transition-state theory on rev-vdW-DF2//r2SCAN+rVV10 gives the etch step *AlF + *NH + HF(g) + HF(g) → *AlF-F + *NH-H + HF(g) (HF splitting its H-F bond over AlF and NH, with a second HF as the proton's relay) on AlN(10-10) with each surface Al terminated by one F and each surface N by one H (lateral cell size: 0.93 nm²) (remark: not checked against measurements; the products lie above the transition state) a log10 of the rate constant of crossing the barrier in s⁻¹ (from the adsorbed state, 25 °C) of -20.4, a log10 of the rate constant of crossing the barrier in s⁻¹ (from the adsorbed state, 250 °C) of -7.0 and a log10 of the rate constant of crossing the barrier in s⁻¹ (from the adsorbed state, 600 °C) of 0.1.
transition-state theory on r2SCAN+rVV10 predicts that the reaction TiCl2* → TiCl* + Cl* (further dissociation; following TiCl4 → TiCl3* + Cl* and then TiCl3* → TiCl2* + Cl*; the grafted Ti is bonded to four Mo of the surface) on unpassivated Mo(110) surface (1.12 nm² simulation cell) (remark: not checked against measurements) has a log10 of the rate constant of crossing the barrier in s⁻¹ (from the start of the path, 100 °C) of 6.8, a log10 of the rate constant of crossing the barrier in s⁻¹ (from the start of the path, 200 °C) of 8.0, a log10 of the rate constant of crossing the barrier in s⁻¹ (from the start of the path, 300 °C) of 8.8 and a log10 of the rate constant of crossing the barrier in s⁻¹ (from the start of the path, 400 °C) of 9.4.
transition-state theory on r2SCAN+rVV10 gives the reaction AsH3(g) → AsH2* + H* (dissociative adsorption) at the two atoms of one dimer (bare Si and bare Si) on clean Si0.75Ge0.25(001)-(2×1), coherently strained to the Si lattice constant (−1.0%) (2.36 nm² simulation cell) (remark: this method missed its lab check on barriers; one random arrangement of the alloy) a log10 of the rate constant of crossing the barrier in s⁻¹ (from the adsorbed state, 1000 °C) of 10.4.
transition-state theory on HSE06-D3(BJ)//r2SCAN+rVV10 gives the reaction GeH2* → Ge* + H2(g) (elimination from an adsorbed fragment; the group's H leaves with one of its own H atoms) bridging neighbouring atoms of two dimers in one row (Ge and Ge) on otherwise clean Ge(001)-2×1 (2.56 nm² cell) (remark: not checked against measurements; a higher saddle may lie on the way; other bonds change too; the surface rearranged as it relaxed) a log10 of the rate constant of crossing the barrier in s⁻¹ (300 °C) of 1.7, a log10 of the rate constant of crossing the barrier in s⁻¹ (400 °C) of 3.5 and a log10 of the rate constant of crossing the barrier in s⁻¹ (500 °C) of 4.8.
transition-state theory on r2SCAN+rVV10 predicts that the reaction Si2H6(g) → Si2H5* + H* (dissociative adsorption) at the two atoms of one dimer (bare Si and bare Si) on clean Si(001)-(2×1) with a subsurface Ge atom under the reaction site (2.36 nm² simulation cell) (remark: this method missed its lab check on barriers) has a log10 of the rate constant of crossing the barrier in s⁻¹ (from the adsorbed state, 800 °C) of 10.9 and a log10 of the rate constant of crossing the barrier in s⁻¹ (from the adsorbed state, 1000 °C) of 11.0.
transition-state theory on r2SCAN+rVV10 gives the reaction SiH3CH3(g) → SiH3* + CH3* (dissociative adsorption) at two neighbouring rebonded atoms at a step's foot (bare Si and bare Si) on otherwise H-terminated Si(001)-(2×1) with rebonded SB steps (4.73 nm² simulation cell) (remark: this method missed its lab check on barriers) a log10 of the rate constant of crossing the barrier in s⁻¹ (from the adsorbed state, 800 °C) of 6.3.
transition-state theory on HSE06-D3(BJ)//r2SCAN+rVV10 predicts that the reaction O-H* + O-SiH2(NEt2)* → (O)2SiH2* + HNEt2 (later ligand exchange; following O-H* + SiH2(NEt2)2 → O-SiH2(NEt2)* + HNEt2; the grafted Si is bonded to one O of the surface) on hydroxylated alpha-Al2O3 (0001) surface with 15.3 bridging OH groups per square nanometre (1.37 nm² simulation cell) (remark: r2SCAN+rVV10 missed its lab check on barriers; a higher saddle may lie on the way) has a log10 of the rate constant of crossing the barrier in s⁻¹ (100 °C) of 2.6, a log10 of the rate constant of crossing the barrier in s⁻¹ (200 °C) of 4.6, a log10 of the rate constant of crossing the barrier in s⁻¹ (300 °C) of 5.9 and a log10 of the rate constant of crossing the barrier in s⁻¹ (400 °C) of 6.8.
transition-state theory on RPBE//r2SCAN+rVV10 gives the reaction NMe2* → MeN=CH2* + H* (ligand's decomposition on a metal; following HNMe2 → NMe2* + H) on unpassivated Rh(111) surface (0.99 nm² simulation cell) (remark: its electronic state is in doubt; r2SCAN+rVV10's magnetism here may be an artefact) a log10 of the rate constant of crossing the barrier in s⁻¹ (100 °C) of 7.1, a log10 of the rate constant of crossing the barrier in s⁻¹ (200 °C) of 8.3, a log10 of the rate constant of crossing the barrier in s⁻¹ (300 °C) of 9.1 and a log10 of the rate constant of crossing the barrier in s⁻¹ (400 °C) of 9.7.
transition-state theory on HSE06-D3(BJ)//r2SCAN+rVV10 with a ωB97M-V cluster correction gives the etch step (*O)3SiH + HF(g) + HF(g) → (*O)2SiHF + *OH + HF(g) (HF breaking the Si-O back bond, with a second HF as the proton's relay) on α-cristobalite SiO2(101) with 4.9 Si-H per nm² (lateral cell size: 1.63 nm²) (remark: r2SCAN+rVV10 missed its lab check on barriers) a log10 of the rate constant of crossing the barrier in s⁻¹ (from the adsorbed state, 25 °C) of -3.4, a log10 of the rate constant of crossing the barrier in s⁻¹ (from the adsorbed state, 250 °C) of 2.8 and a log10 of the rate constant of crossing the barrier in s⁻¹ (from the adsorbed state, 600 °C) of 6.0.
transition-state theory on HSE06-D3(BJ)//r2SCAN+rVV10 gives the reaction Sb (second layer) + Si (top layer) → Sb (top layer) + Si (second layer) (direct exchange between the top two layers; the two bonded atoms swap places directly, with no adatom or vacancy to help) on clean strained Si(001)-(2×1), ε∥ = −3.0% (2.22 nm² simulation cell) (remark: not checked against measurements) a log10 of the rate constant of crossing the barrier in s⁻¹ (400 °C) of 7.6, a log10 of the rate constant of crossing the barrier in s⁻¹ (600 °C) of 8.9, a log10 of the rate constant of crossing the barrier in s⁻¹ (800 °C) of 9.7 and a log10 of the rate constant of crossing the barrier in s⁻¹ (1000 °C) of 10.2.
transition-state theory on r2SCAN+rVV10 gives the reaction PH3(g) → PH2* + H* (dissociative adsorption) at the two atoms of one dimer (bare Si and bare Si) on clean Si(001)-(2×1) with a subsurface C atom under the reaction site (2.36 nm² simulation cell) (remark: this method missed its lab check on barriers; the adsorbed state is at another site) a log10 of the rate constant of crossing the barrier in s⁻¹ (from the adsorbed state, 400 °C) of 7.5, a log10 of the rate constant of crossing the barrier in s⁻¹ (from the adsorbed state, 600 °C) of 8.6, a log10 of the rate constant of crossing the barrier in s⁻¹ (from the adsorbed state, 800 °C) of 9.2 and a log10 of the rate constant of crossing the barrier in s⁻¹ (from the adsorbed state, 1000 °C) of 9.7.
transition-state theory on HSE06-D3(BJ)//r2SCAN+rVV10 gives the reaction Si (adatom) + In (top layer) → Si (top layer) + In (adatom) (an adatom's exchange into the top layer) on clean InN(10-10) (1.61 nm² cell) (remark: not checked against measurements; a carrier lies partly on the slab's underside; its electronic state is in doubt) a log10 of the rate constant of crossing the barrier in s⁻¹ (from an intermediate, 400 °C) of 5.0, a log10 of the rate constant of crossing the barrier in s⁻¹ (from an intermediate, 550 °C) of 6.3 and a log10 of the rate constant of crossing the barrier in s⁻¹ (from an intermediate, 700 °C) of 7.2.
transition-state theory on r2SCAN+rVV10 predicts that the reaction Ge2H6(g) → GeH3* + GeH3* (dissociative adsorption; GeH3 goes to the Si atom and GeH3 to the P atom) at the two atoms of one dimer (bare Si and bare P) on Si(001)-(2×1) with all other surface sites capped by H (2.36 nm² simulation cell) (remark: this method missed its lab check on barriers) has a log10 of the rate constant of crossing the barrier in s⁻¹ (from the adsorbed state, 800 °C) of 9.9 and a log10 of the rate constant of crossing the barrier in s⁻¹ (from the adsorbed state, 1000 °C) of 10.4.
transition-state theory on ωB97M-V//r2SCAN+rVV10 gives the reaction O-H* + Si(nPr)Cl3 → O-Si(nPr)Cl2* + HCl (first ligand exchange) on hydroxylated monoclinic HfO2(-111), with 2.3 terminal OH and 2.3 bridging OH per nm² (1.31 nm² cell) (remark: r2SCAN+rVV10 missed its lab check on barriers; a lower path may exist) a log10 of the rate constant of crossing the barrier in s⁻¹ (from the start of the path, 100 °C) of 5.3, a log10 of the rate constant of crossing the barrier in s⁻¹ (from the start of the path, 200 °C) of 6.7, a log10 of the rate constant of crossing the barrier in s⁻¹ (from the start of the path, 300 °C) of 7.7 and a log10 of the rate constant of crossing the barrier in s⁻¹ (from the start of the path, 400 °C) of 8.3.
transition-state theory on RPBE//r2SCAN+rVV10 gives the reaction OMe* + H* → MeOH (ligand's removal by adsorbed hydrogen; following MeOH → OMe* + H*) on unpassivated Ir(111) surface (1.02 nm² simulation cell) (remark: not checked against measurements) a log10 of the rate constant of crossing the barrier in s⁻¹ (from the start of the path, 100 °C) of 7.5, a log10 of the rate constant of crossing the barrier in s⁻¹ (from the start of the path, 200 °C) of 8.7, a log10 of the rate constant of crossing the barrier in s⁻¹ (from the start of the path, 300 °C) of 9.4 and a log10 of the rate constant of crossing the barrier in s⁻¹ (from the start of the path, 400 °C) of 9.9.
transition-state theory on RPBE//r2SCAN+rVV10 predicts that the reaction SiMe3* → SiMe2* + Me* (further dissociation; following SiMe3(NMe2) → SiMe3* + NMe2*; the grafted Si is bonded to three Ru of the surface) on unpassivated Ru(0001) surface (1.01 nm² simulation cell) (remark: not checked against measurements) has a log10 of the rate constant of crossing the barrier in s⁻¹ (100 °C) of 9.4, a log10 of the rate constant of crossing the barrier in s⁻¹ (200 °C) of 10.1, a log10 of the rate constant of crossing the barrier in s⁻¹ (300 °C) of 10.5 and a log10 of the rate constant of crossing the barrier in s⁻¹ (400 °C) of 10.8.
transition-state theory on rev-vdW-DF2//r2SCAN+rVV10 predicts that the reaction N-H* + SiMe3(NMe2) → N-SiMe3* + HNMe2 (first ligand exchange) on NH2/H-terminated GaN(10-10), with one NH2 per surface Ga and one H per surface N (0.99 nm² simulation cell) (remark: r2SCAN+rVV10 missed its lab check on barriers) has a log10 of the rate constant of crossing the barrier in s⁻¹ (from the adsorbed state, 100 °C) of -9.5, a log10 of the rate constant of crossing the barrier in s⁻¹ (from the adsorbed state, 200 °C) of -4.8, a log10 of the rate constant of crossing the barrier in s⁻¹ (from the adsorbed state, 300 °C) of -1.7 and a log10 of the rate constant of crossing the barrier in s⁻¹ (from the adsorbed state, 400 °C) of 0.4.
transition-state theory on rev-vdW-DF2//r2SCAN+rVV10 predicts that the etch step (*N)2(*NH)SiF + HF(g) + NH3(g) → (*N)2SiF2···*NH2 + NH3(g) (HF adding across the Si-N back bond (to *NH), with NH3 as the proton's relay) on β-Si3N4(0001) at surface densities of 6.0 F nm⁻² and 6.0 NH nm⁻² (lateral cell size: 1.50 nm²) (remark: r2SCAN+rVV10 missed its lab check on barriers; the products lie above the transition state) has a log10 of the rate constant of crossing the barrier in s⁻¹ (from the adsorbed state, 25 °C) of -8.5, a log10 of the rate constant of crossing the barrier in s⁻¹ (from the adsorbed state, 250 °C) of -0.2 and a log10 of the rate constant of crossing the barrier in s⁻¹ (from the adsorbed state, 600 °C) of 4.3.
transition-state theory on RPBE//r2SCAN+rVV10 predicts that the etch step *TiF3 + *F → TiF4(g) (the Ti is an adatom, and takes F from the terrace) on Ti(0001) with 0.8 F/nm² on the terrace (in-plane supercell area: 1.19 nm2) (remark: not checked against measurements; a higher saddle may lie on the way; its electronic state is in doubt; r2SCAN+rVV10's magnetism here may be an artefact; the products lie above the transition state) has a log10 of the rate constant of crossing the barrier in s⁻¹ (25 °C) of 3.6, a log10 of the rate constant of crossing the barrier in s⁻¹ (250 °C) of 7.7 and a log10 of the rate constant of crossing the barrier in s⁻¹ (600 °C) of 9.8.
transition-state theory on RPBE//r2SCAN+rVV10 predicts that the reaction H* + H* → H2(g) (recombinative desorption) at two neighbouring top atoms (Ga-H and Ga-H) on H-covered GaN(0001), with one Al atom in the nearest like top site that isn't bonded to the site (H on three top atoms in four, 1.05 nm² cell) (remark: r2SCAN+rVV10 missed its lab check on barriers) has a log10 of the rate constant of crossing the barrier in s⁻¹ (700 °C) of 2.6, a log10 of the rate constant of crossing the barrier in s⁻¹ (900 °C) of 4.6 and a log10 of the rate constant of crossing the barrier in s⁻¹ (1100 °C) of 6.1.
transition-state theory on r2SCAN+rVV10 predicts that the ligand transfer Cl* + Sn(acac)2 → acac* + SnCl(acac), which hands acac to a top Mg atom (originally bonded to 5 Cl) on MgCl2 (10-14) surface (in-plane supercell area: 1.56 nm2) (remark: this method missed its lab check on barriers; a lower path may exist; the products lie above the transition state) has a log10 of the rate constant of crossing the barrier in s⁻¹ (from the adsorbed state, 150 °C) of 4.3, a log10 of the rate constant of crossing the barrier in s⁻¹ (from the adsorbed state, 250 °C) of 5.8 and a log10 of the rate constant of crossing the barrier in s⁻¹ (from the adsorbed state, 350 °C) of 6.9.
transition-state theory on r2SCAN+rVV10 predicts that the reaction Mg (adatom) + Ga (top layer) → Mg (top layer) + Ga (adatom) (an adatom's exchange into the top layer) on clean (10-10)-oriented GaN surface (1.32 nm² simulation cell) (remark: not checked against measurements) has a log10 of the rate constant of crossing the barrier in s⁻¹ (700 °C) of 9.3, a log10 of the rate constant of crossing the barrier in s⁻¹ (900 °C) of 9.9 and a log10 of the rate constant of crossing the barrier in s⁻¹ (1100 °C) of 10.3.
transition-state theory on r2SCAN+rVV10 gives the etch step *NbCl3 + *Cl → NbCl4(g) (the Nb is an adatom, and takes Cl from the terrace) on Nb(110) with 4.9 Cl per nm² on its terrace (1.23 nm² cell) (remark: not checked against measurements; the products lie above the transition state) a log10 of the rate constant of crossing the barrier in s⁻¹ (25 °C) of -1.5, a log10 of the rate constant of crossing the barrier in s⁻¹ (250 °C) of 4.8 and a log10 of the rate constant of crossing the barrier in s⁻¹ (600 °C) of 8.1.
transition-state theory on ωB97M-V//r2SCAN+rVV10 gives the ligand transfer O* + NbCl5 → O-NbCl4* + Cl*, which hands Cl to a top Zr atom (originally bonded to 6 O) on bare monoclinic ZrO2(-111) (1.33 nm² cell) (remark: not checked against measurements; a higher saddle may lie on the way) a log10 of the rate constant of crossing the barrier in s⁻¹ (from the adsorbed state, 150 °C) of 7.7, a log10 of the rate constant of crossing the barrier in s⁻¹ (from the adsorbed state, 250 °C) of 8.6 and a log10 of the rate constant of crossing the barrier in s⁻¹ (from the adsorbed state, 350 °C) of 9.2.